DFT results

compound	symmetry	case	functional	remark	electron work function [eV]
ScIrCoGa (110) surface	F$\bar{4}$3m, No. 216	12.9 Å slab	HSE06	doubtful: the cells may be in different spin or electronic states, so their differences needn't come from the stated change	4.17
ZrBi	P4/nmm	(110) surface, 11.2 Å film	LDA	-	4.35
Fe$_2$IrRh$_6$ (001) surface	C2/m, No. 12	12.9 Å slab	r²SCAN	doubtful	4.97
InAu$_2$SbBi$_2$ (11$\bar{2}$0) surface	R3m, No. 160	9.4 Å slab	HSE06	-	4.28
HfTi$_2$C$_3$ (110) surface	I4/mmm, No. 139	13.3 Å slab	HSE06	-	4.39
NiV$_2$Se$_4$ (010) surface	C2/m, No. 12	6.7 Å slab	LDA	-	5.13
SrLaCu$_2$Sb$_2$ (11$\bar{2}$0) surface	P$\bar{3}$m1, No. 164	8.8 Å slab	HSE06	-	3.17
ordered Zr$_{0.25}$Ti$_{0.75}$N (100) surface	I4/mmm, No. 139	8.6 Å slab	r2SCAN+rVV10	-	2.44
ordered YTe$_{0.5}$S$_{0.5}$ (11$\bar{2}$0) surface	R3m, No. 160	7.9 Å slab	r²SCAN	-	3.23
VSnS$_4$	C2/m, No. 12	freestanding sheet, 1 monolayer	LDA	doubtful	6.22
CaZn$_2$AlSi (100) surface	I$\bar{4}$m2, No. 119	4.0 Å slab	HSE06	-	4.37
Ag$_3$CuAl$_2$ (110) surface	P4mm, No. 99	6.4 Å slab	GAM	-	4.19
RuNi$_8$ (101) surface	I4/mmm, No. 139	12.7 Å slab	HSEsol	doubtful: the cells may be in different spin or electronic states, so their differences needn't come from the stated change	4.53
TiPd (010) surface	P2$_1$/m, No. 11	6.8 Å slab	HSE06	-	3.99
Zr2Nb2CN3	R3m	(11-20) surface, 6.4 Å film	r2SCAN+D3(BJ)-ATM	-	3.16
NiAu$_2$Zn (110) surface	P4mm, No. 99	6.0 Å slab	SG4	-	4.85